Calculated properties

GeSiO4 (Cmmm), (010) surface, 12.2 Å film by GGA-PBEsol => surface energy 1.1 J/m2
LaAlO3 (I4/mcm), (100) surface, 8.1 Å film by GGA-PBE => surface energy 1.2 J/m2
CrCo (P4/mmm), (110) facet, film thickness 6.9 Å by MACE-MPA-0 (machine-learned potential) => surface energy 2.8 J/m2
CsICl2 (cesium dichloroiodide) (R-3m), (11-20) facet, film thickness 6.0 Å by DFT-LDA => surface energy 0.1 J/m2
LaHg2 (P6/mmm), (11-20) facet, film thickness 7.5 Å by r2SCAN+D4 (remark: doubtful: it includes the strain energy of another functional's geometry) => surface energy 1.0 J/m2
Ca4PSbO (I4mm), (100) facet, film thickness 4.5 Å by GGA-PBEsol => surface energy 0.7 J/m2
Ag4WO4 (I4/mmm), (001) facet, film thickness 9.7 Å by PET-OMat-S+D3(BJ) (machine-learned potential) => surface energy 0.6 J/m2
PdAg3 (Pnnm), (100) facet, film thickness 7.5 Å by EAM (force field) => surface energy 1.1 J/m2